Calculated properties

We ran HSE06 on r2SCAN geometries on a Ga atom (neighbours O at 1.86, 1.91, 1.92 and 2.13 Å; H at 1.83 Å; nearest metal Ga at 3.00 Å; 1.83 Å from the defect) with the most spin in its sphere at an O vacancy holding two H (charge +1; as H2; the missing O was bonded to 1 In and 2 Ga; nearest metals Ga at 2.1 Å, In at 2.5 Å, Ga at 2.6 Å, Ga at 2.9 Å and Ga at 3.4 Å) in non-crystalline In–Ga–Zn oxide with [In]:[Ga]:[Zn] = 1:4:1 (remark: a learned potential made the glass; this form is never the stable one in HSE06) and found that its s contribution to the local spin moment in the PAW sphere is 0.076 electrons, its p contribution to the atom's net spin in its projector augmented-wave (PAW) sphere is 0.094 electrons and its l = 2 spin population in the atom's PAW augmentation sphere is 0.015 electrons.
We ran HSE06 on r2SCAN geometries on an O atom (neighbours Ga at 1.80 Å (which has 4 O), Ga at 1.86 Å (3 O), Zn at 2.03 Å (5 O); 3.07 Å from the defect) at an O vacancy (charge +1; the missing O was bonded to 2 Ga and 1 Zn; nearest metals Ga at 1.7 Å, Ga at 2.9 Å, Zn at 3.0 Å, Ga at 3.0 Å and Ga at 3.7 Å) in amorphous Ga-Zn oxide (Ga:Zn = 1:1) (remark: a learned potential made the glass; this form is never the stable one in HSE06) and found that its s contribution to the local spin moment in the PAW sphere is 0.006 electrons and its p contribution to the atom's net spin in its projector augmented-wave (PAW) sphere is 0.043 electrons.
We ran DFT (r2SCAN) on an O atom (neighbours Zn at 1.95 Å (which has 4 O), Ga at 1.95 Å (5 O), In at 2.15 Å (5 O), Zn at 2.22 Å (4 O); 2.44 Å from the defect) at interstitial H (charge 0; as H on metal; nearest metals Zn at 1.6 Å, In at 2.0 Å, Zn at 2.5 Å, Zn at 2.7 Å and Ga at 3.0 Å) in amorphous InGaZnO$_{4}$ (remark: a learned potential made the glass; the structure isn't a minimum in HSE06; this form is never the stable one in HSE06) and found that its s contribution to the local spin moment in the PAW sphere is 0.004 electrons and its p contribution to the atom's net spin in its projector augmented-wave (PAW) sphere is 0.092 electrons.
We ran DFT (r2SCAN) on an O atom (neighbours Ga at 1.86 Å (which has 4 O), Ga at 1.95 Å (4 O), Ga at 2.02 Å (4 O); 2.91 Å from the defect) at an O vacancy (charge +1; the missing O was bonded to 2 Ga and 1 Zn; nearest metals Ga at 1.8 Å, Ga at 2.1 Å, Zn at 2.4 Å, Ga at 2.8 Å and Ga at 3.2 Å) in amorphous Ga-Zn oxide (Ga:Zn = 5:1) (remark: a learned potential made the glass; this form is never the stable one in HSE06) and found that its s contribution to the local spin moment in the PAW sphere is 0.015 electrons and its p contribution to the atom's net spin in its projector augmented-wave (PAW) sphere is 0.038 electrons.
We ran HSE06 on r2SCAN geometries on a Ga atom (neighbours O at 1.92, 1.92, 1.94, 1.95 and 1.97 Å; nearest metal Ga at 2.84 Å; 4.21 Å from the defect) at an O vacancy (charge +1; the missing O was bonded to 1 Ga and 3 Zn; nearest metals Ga at 1.6 Å, Zn at 2.0 Å, Zn at 2.0 Å, Zn at 2.6 Å and Zn at 3.5 Å) in non-crystalline In–Ga–Zn oxide with [In]:[Ga]:[Zn] = 1:3:6 (remark: a learned potential made the glass; this form is never the stable one in HSE06) and found that its s contribution to the local spin moment in the PAW sphere is 0.002 electrons, its p contribution to the atom's net spin in its projector augmented-wave (PAW) sphere is 0.002 electrons and its l = 2 spin population in the atom's PAW augmentation sphere is 0.002 electrons.
When an H atom (neighbours In at 1.86 Å (which has 4 O); nearest O at 2.43 and 2.69 Å) with the most spin in its sphere at interstitial H (charge 0; as H on metal; nearest metals In at 1.9 Å, Ga at 2.5 Å, In at 3.0 Å, Zn at 3.2 Å and In at 3.3 Å) in non-crystalline In–Ga–Zn oxide with [In]:[Ga]:[Zn] = 2:1:1 is calculated with LAK on r2SCAN geometries (remark: a learned potential made the glass; the structure isn't a minimum in HSE06; this form is never the stable one in HSE06), the s contribution to the local spin moment in the PAW sphere is 0.166 electrons.
We ran DFT (r2SCAN) on an In atom (neighbours O at 2.06, 2.12, 2.14 and 2.38 Å; nearest metal Zn at 2.93 Å; 1.84 Å from the defect) with the most spin in its sphere at an O vacancy (charge +1; the missing O was bonded to 3 In; nearest metals In at 1.8 Å, In at 2.3 Å, In at 3.4 Å, In at 3.6 Å and In at 3.7 Å) in amorphous In-Zn oxide (In:Zn = 2:1) (remark: a learned potential made the glass; it may ionize in a larger cell; this form is never the stable one in HSE06) and found that its s contribution to the local spin moment in the PAW sphere is 0.113 electrons, its p contribution to the atom's net spin in its projector augmented-wave (PAW) sphere is 0.073 electrons and its l = 2 spin population in the atom's PAW augmentation sphere is 0.003 electrons.
When a Zn atom (neighbours O at 1.86, 1.96 and 2.13 Å; nearest metal Zn at 2.51 Å; 2.03 Å from the defect) with the most spin in its sphere at an O vacancy (charge +1; the missing O was bonded to 1 Ga and 3 Zn; nearest metals Zn at 2.0 Å, Zn at 2.1 Å, Zn at 2.3 Å, Zn at 3.0 Å and Ga at 3.0 Å) in a-Ga-Zn-O (cation ratio Ga:Zn = 1:2) is calculated with DFT (r2SCAN) (remark: a learned potential made the glass; this form is never the stable one in HSE06), the s contribution to the local spin moment in the PAW sphere is 0.061 electrons, the p contribution to the atom's net spin in its projector augmented-wave (PAW) sphere is 0.061 electrons and the l = 2 spin population in the atom's PAW augmentation sphere is 0.003 electrons.
We ran LAK on r2SCAN geometries on an O atom (neighbours Ga at 1.83 Å (which has 4 O), Zn at 1.98 Å (4 O), Zn at 2.15 Å (4 O); 2.41 Å from the defect) at interstitial H (charge 0; as H on metal; nearest metals Zn at 1.7 Å, Zn at 1.9 Å, Zn at 2.7 Å, In at 2.8 Å and Zn at 2.8 Å) in non-crystalline In–Ga–Zn oxide with [In]:[Ga]:[Zn] = 1:3:2 (remark: a learned potential made the glass; this form is never the stable one in HSE06) and found that its s contribution to the local spin moment in the PAW sphere is 0.005 electrons and its p contribution to the atom's net spin in its projector augmented-wave (PAW) sphere is 0.098 electrons.
When a Zn atom (neighbours O at 1.90, 1.91 and 1.98 Å; nearest metal Zn at 2.86 Å; 2.0 Å from the defect) at an O vacancy (charge +1; the missing O was bonded to 4 Zn; nearest metals Zn at 1.8 Å, Zn at 1.9 Å, Zn at 2.0 Å, Zn at 2.3 Å and Ga at 3.5 Å) in non-crystalline In–Ga–Zn oxide with [In]:[Ga]:[Zn] = 1:1:4 is calculated with HSE06 on r2SCAN geometries (remark: a learned potential made the glass; this form is never the stable one in HSE06), the s contribution to the local spin moment in the PAW sphere is 0.008 electrons, the p contribution to the atom's net spin in its projector augmented-wave (PAW) sphere is 0.025 electrons and the l = 2 spin population in the atom's PAW augmentation sphere is 0.011 electrons.
We ran LAK on r2SCAN geometries on an In atom (neighbours O at 2.07, 2.12, 2.15, 2.20 and 2.34 Å; nearest metal Ga at 2.93 Å; 2.23 Å from the defect) at an O vacancy (charge +1; the missing O was bonded to 3 In and 1 Ga; nearest metals In at 2.1 Å, In at 2.2 Å, In at 2.5 Å, Ga at 3.2 Å and Ga at 3.2 Å) in a-In-Ga-O (cation ratio In:Ga = 1:1) (remark: a learned potential made the glass; this form is never the stable one in HSE06) and found that its s contribution to the local spin moment in the PAW sphere is 0.027 electrons, its p contribution to the atom's net spin in its projector augmented-wave (PAW) sphere is 0.021 electrons and its l = 2 spin population in the atom's PAW augmentation sphere is 0.007 electrons.
When a Ga atom (neighbours O at 1.86, 1.89 and 1.94 Å; nearest metal In at 2.99 Å; 2.01 Å from the defect) with the most spin in its sphere at an O vacancy holding one H (charge 0; as H on metal; the missing O was bonded to 1 In and 2 Ga; nearest metals Ga at 1.8 Å, Ga at 2.0 Å, In at 2.1 Å, Ga at 3.6 Å and Ga at 3.6 Å) in a-In-Ga-O (cation ratio In:Ga = 1:5) is calculated with LAK on r2SCAN geometries (remark: a learned potential made the glass; it may ionize in a larger cell; this form is never the stable one in HSE06), the s contribution to the local spin moment in the PAW sphere is 0.202 electrons, the p contribution to the atom's net spin in its projector augmented-wave (PAW) sphere is 0.123 electrons and the l = 2 spin population in the atom's PAW augmentation sphere is -0.003 electrons.
We ran DFT (r2SCAN) on an O atom (neighbours Ga at 1.86 Å (which has 4 O), Ga at 1.88 Å (4 O), Ga at 2.01 Å (4 O); 2.49 Å from the defect) at an O vacancy (charge +1; the missing O was bonded to 3 Ga; nearest metals Ga at 1.8 Å, Ga at 1.9 Å, Ga at 2.7 Å, Ga at 3.4 Å and Zn at 3.4 Å) in amorphous Ga-Zn oxide (Ga:Zn = 2:1) (remark: a learned potential made the glass; this form is never the stable one in HSE06) and found that its s contribution to the local spin moment in the PAW sphere is 0.007 electrons and its p contribution to the atom's net spin in its projector augmented-wave (PAW) sphere is 0.031 electrons.
When a Zn atom (neighbours O at 1.90, 1.96 and 2.06 Å; nearest metal Zn at 2.65 Å; 1.83 Å from the defect) with the most spin in its sphere at an O vacancy (charge +1; the missing O was bonded to 4 Zn; nearest metals Zn at 1.8 Å, Zn at 1.9 Å, Zn at 2.0 Å, Zn at 2.4 Å and Zn at 3.1 Å) in a-Ga-Zn-O (cation ratio Ga:Zn = 1:5) is calculated with HSE06 on r2SCAN geometries (remark: a learned potential made the glass; this form is never the stable one in HSE06), the s contribution to the local spin moment in the PAW sphere is 0.067 electrons, the p contribution to the atom's net spin in its projector augmented-wave (PAW) sphere is 0.061 electrons and the l = 2 spin population in the atom's PAW augmentation sphere is 0.010 electrons.
When an In atom (neighbours O at 2.05, 2.06, 2.06 and 2.32 Å; H at 2.35 Å; nearest metal Ga at 3.15 Å; 2.35 Å from the defect) at an O vacancy holding one H (charge 0; as H on metal; the missing O was bonded to 3 In and 1 Ga; nearest metals In at 2.1 Å, In at 2.4 Å, Ga at 2.6 Å, In at 3.0 Å and In at 3.0 Å) in amorphous In-Ga-Zn oxide (In:Ga:Zn = 4:1:1) is calculated with HSE06 on r2SCAN geometries (remark: a learned potential made the glass; this form is never the stable one in HSE06), the s contribution to the local spin moment in the PAW sphere is 0.014 electrons, the p contribution to the atom's net spin in its projector augmented-wave (PAW) sphere is 0.029 electrons and the l = 2 spin population in the atom's PAW augmentation sphere is 0.014 electrons.
When an O atom (neighbours In at 2.11 Å (which has 4 O), Zn at 2.12 Å (5 O), In at 2.16 Å (6 O), Zn at 2.19 Å (4 O); 2.54 Å from the defect) at an O vacancy (charge +1; the missing O was bonded to 3 In; nearest metals In at 1.9 Å, In at 2.2 Å, In at 2.9 Å, Zn at 3.1 Å and Zn at 3.2 Å) in a-In-Zn-O (cation ratio In:Zn = 1:5) is calculated with HSE06 on r2SCAN geometries (remark: a learned potential made the glass; it may ionize in a larger cell; this form is never the stable one in HSE06), the s contribution to the local spin moment in the PAW sphere is 0.006 electrons and the p contribution to the atom's net spin in its projector augmented-wave (PAW) sphere is 0.059 electrons.
When an H atom (neighbours Zn at 1.61 Å (which has 2 O), In at 1.83 Å (4 O); nearest O at 2.48 and 2.81 Å) at an O vacancy holding one H (charge 0; as H on metal; the missing O was bonded to 2 In and 1 Zn; nearest metals Zn at 1.8 Å, In at 2.1 Å, In at 2.4 Å, Zn at 2.9 Å and Ga at 3.6 Å) in non-crystalline In–Ga–Zn oxide with [In]:[Ga]:[Zn] = 2:1:2 is calculated with HSE06 on r2SCAN geometries (remark: a learned potential made the glass; this form is never the stable one in HSE06), the s contribution to the local spin moment in the PAW sphere is 0.016 electrons.
We ran HSE06 on r2SCAN geometries on an In atom (neighbours O at 2.11, 2.11, 2.12, 2.19 and 2.25 Å; nearest metal In at 3.14 Å; 2.17 Å from the defect) at an O vacancy (charge +1; the missing O was bonded to 3 In; nearest metals In at 1.7 Å, In at 2.2 Å, In at 2.3 Å, Ga at 3.1 Å and Zn at 3.4 Å) in non-crystalline In–Ga–Zn oxide with [In]:[Ga]:[Zn] = 2:3:1 (remark: a learned potential made the glass; this form is never the stable one in HSE06) and found that its s contribution to the local spin moment in the PAW sphere is 0.014 electrons, its p contribution to the atom's net spin in its projector augmented-wave (PAW) sphere is 0.009 electrons and its l = 2 spin population in the atom's PAW augmentation sphere is 0.006 electrons.
When an O atom (neighbours Zn at 1.86 Å (which has 4 O), Zn at 1.88 Å (3 O), Zn at 1.94 Å (4 O); 3.07 Å from the defect) at an O vacancy (charge +1; the missing O was bonded to 4 Zn; nearest metals Zn at 1.7 Å, Zn at 2.0 Å, Zn at 2.4 Å, Zn at 2.5 Å and Zn at 3.4 Å) in a-In-Zn-O (cation ratio In:Zn = 1:3) is calculated with HSE06 on r2SCAN geometries (remark: a learned potential made the glass; this form is never the stable one in HSE06), the s contribution to the local spin moment in the PAW sphere is 0.006 electrons and the p contribution to the atom's net spin in its projector augmented-wave (PAW) sphere is 0.055 electrons.
When a Ga atom (neighbours O at 1.86, 1.86, 1.89 and 1.90 Å; nearest metal Ga at 2.90 Å; 2.35 Å from the defect) at interstitial H (charge 0; as a hydroxyl; nearest metals Ga at 2.4 Å, Ga at 2.6 Å, Ga at 2.6 Å, Ga at 3.2 Å and Ga at 3.2 Å) in amorphous Ga$_{2}$O$_{3}$ is calculated with HSE06 on r2SCAN geometries (remark: a learned potential made the glass; this form is never the stable one in HSE06), the s contribution to the local spin moment in the PAW sphere is 0.003 electrons, the p contribution to the atom's net spin in its projector augmented-wave (PAW) sphere is -0.001 electrons and the l = 2 spin population in the atom's PAW augmentation sphere is 0.001 electrons.
We ran DFT (r2SCAN) on an O atom (neighbours Zn at 1.95 Å (which has 4 O), Zn at 2.07 Å (3 O), In at 2.24 Å (5 O), In at 2.30 Å (6 O); 2.66 Å from the defect) at an O vacancy holding one H (charge 0; as H on metal; the missing O was bonded to 1 In and 3 Zn; nearest metals Zn at 1.9 Å, Zn at 2.0 Å, In at 2.2 Å, Zn at 2.2 Å and Zn at 3.1 Å) in non-crystalline In–Ga–Zn oxide with [In]:[Ga]:[Zn] = 5:1:6 (remark: a learned potential made the glass; it may ionize in a larger cell; this form is never the stable one in HSE06) and found that its s contribution to the local spin moment in the PAW sphere is 0.004 electrons and its p contribution to the atom's net spin in its projector augmented-wave (PAW) sphere is 0.023 electrons.
We ran DFT (r2SCAN) on an In atom (neighbours O at 2.05, 2.14, 2.19 and 2.30 Å; nearest metal Zn at 3.01 Å; 2.12 Å from the defect) with the most spin in its sphere at an O vacancy (charge +1; the missing O was bonded to 4 In; nearest metals In at 2.1 Å, In at 2.2 Å, In at 2.5 Å, In at 2.6 Å and In at 3.6 Å) in amorphous In-Ga-Zn oxide (In:Ga:Zn = 3:1:1) (remark: a learned potential made the glass; the structure isn't a minimum in HSE06; this form is never the stable one in HSE06) and found that its s contribution to the local spin moment in the PAW sphere is 0.067 electrons, its p contribution to the atom's net spin in its projector augmented-wave (PAW) sphere is 0.065 electrons and its l = 2 spin population in the atom's PAW augmentation sphere is 0.010 electrons.
When an O atom (neighbours Ga at 1.81 Å (which has 4 O), In at 2.05 Å (6 O), In at 2.09 Å (3 O); 3.72 Å from the defect) at an O vacancy holding one H (charge 0; as H on metal; the missing O was bonded to 2 In and 1 Ga; nearest metals Ga at 1.8 Å, In at 2.2 Å, In at 2.3 Å, Ga at 3.0 Å and Ga at 3.4 Å) in amorphous In-Ga oxide (In:Ga = 1:2) is calculated with HSE06 on r2SCAN geometries (remark: a learned potential made the glass; this form is never the stable one in HSE06), the s contribution to the local spin moment in the PAW sphere is 0.009 electrons and the p contribution to the atom's net spin in its projector augmented-wave (PAW) sphere is 0.069 electrons.
When an O atom (neighbours Ga at 1.81 Å (which has 3 O), Ga at 1.83 Å (4 O), In at 2.18 Å (6 O); 3.02 Å from the defect) at an O vacancy (charge +1; the missing O was bonded to 1 Ga and 3 Zn; nearest metals Ga at 1.8 Å, Zn at 1.9 Å, Zn at 2.4 Å, Zn at 2.4 Å and Zn at 3.3 Å) in non-crystalline In–Ga–Zn oxide with [In]:[Ga]:[Zn] = 2:1:3 is calculated with HSE06 on r2SCAN geometries (remark: a learned potential made the glass; it may ionize in a larger cell; this form is never the stable one in HSE06), the s contribution to the local spin moment in the PAW sphere is 0.003 electrons and the p contribution to the atom's net spin in its projector augmented-wave (PAW) sphere is 0.047 electrons.
When an O atom (neighbours Zn at 2.06 Å (which has 5 O), In at 2.12 Å (4 O), In at 2.19 Å (5 O), In at 2.26 Å (6 O); 2.67 Å from the defect) at an O vacancy (charge +1; the missing O was bonded to 3 In; nearest metals In at 2.1 Å, In at 2.2 Å, In at 2.3 Å, Ga at 3.0 Å and Ga at 3.4 Å) in amorphous In-Ga-Zn oxide (In:Ga:Zn = 3:2:1) is calculated with LAK on r2SCAN geometries (remark: a learned potential made the glass; it may ionize in a larger cell; this form is never the stable one in HSE06), the s contribution to the local spin moment in the PAW sphere is 0.006 electrons and the p contribution to the atom's net spin in its projector augmented-wave (PAW) sphere is 0.062 electrons.
We ran HSE06 on r2SCAN geometries on an In atom (neighbours O at 2.11, 2.14, 2.25, 2.34, 2.38 and 2.41 Å; nearest metal Ga at 3.17 Å; 5.49 Å from the defect) at an O vacancy (charge +1; the missing O was bonded to 3 In and 1 Zn; nearest metals In at 2.2 Å, In at 2.2 Å, Zn at 2.7 Å, In at 2.8 Å and Zn at 3.7 Å) in non-crystalline In–Ga–Zn oxide with [In]:[Ga]:[Zn] = 10:1:1 (remark: a learned potential made the glass; this form is never the stable one in HSE06) and found that its s contribution to the local spin moment in the PAW sphere is 0.003 electrons, its p contribution to the atom's net spin in its projector augmented-wave (PAW) sphere is 0.000 electrons and its l = 2 spin population in the atom's PAW augmentation sphere is 0.000 electrons.
We ran LAK on r2SCAN geometries on an In atom (neighbours O at 2.05, 2.12, 2.16, 2.24, 2.25 and 2.33 Å; nearest metal Zn at 3.01 Å; 4.72 Å from the defect) at an O vacancy holding two H (charge +1; as H2; the missing O was bonded to 2 In and 2 Zn; nearest metals In at 2.1 Å, Zn at 2.3 Å, In at 2.6 Å, Zn at 3.0 Å and Ga at 3.4 Å) in amorphous In-Ga-Zn oxide (In:Ga:Zn = 1:1:2) (remark: a learned potential made the glass; it may ionize in a larger cell; this form is never the stable one in HSE06) and found that its s contribution to the local spin moment in the PAW sphere is 0.005 electrons, its p contribution to the atom's net spin in its projector augmented-wave (PAW) sphere is 0.002 electrons and its l = 2 spin population in the atom's PAW augmentation sphere is 0.000 electrons.
When an In atom (neighbours O at 2.08, 2.08, 2.14, 2.18 and 2.30 Å; H at 2.44 Å; nearest metal In at 3.05 Å; 2.44 Å from the defect) at interstitial H (charge 0; as H on metal; nearest metals Zn at 1.9 Å, In at 2.1 Å, In at 2.4 Å, Zn at 2.8 Å and In at 3.3 Å) in non-crystalline In–Ga–Zn oxide with [In]:[Ga]:[Zn] = 3:1:2 is calculated with DFT (r2SCAN) (remark: a learned potential made the glass; the structure isn't a minimum in HSE06; this form is never the stable one in HSE06), the s contribution to the local spin moment in the PAW sphere is -0.003 electrons, the p contribution to the atom's net spin in its projector augmented-wave (PAW) sphere is -0.002 electrons and the l = 2 spin population in the atom's PAW augmentation sphere is 0.005 electrons.
We ran DFT (r2SCAN) on an O atom (neighbours Zn at 1.95 Å (which has 4 O), Zn at 1.99 Å (4 O), Zn at 2.06 Å (4 O), In at 2.22 Å (4 O); 2.88 Å from the defect) at an O vacancy holding one H (charge 0; as H on metal; the missing O was bonded to 1 In and 3 Zn; nearest metals In at 1.9 Å, Zn at 1.9 Å, In at 2.4 Å, In at 2.6 Å and Zn at 3.2 Å) in a-In-Zn-O (cation ratio In:Zn = 1:2) (remark: a learned potential made the glass; it may ionize in a larger cell; this form is never the stable one in HSE06) and found that its s contribution to the local spin moment in the PAW sphere is 0.005 electrons and its p contribution to the atom's net spin in its projector augmented-wave (PAW) sphere is 0.048 electrons.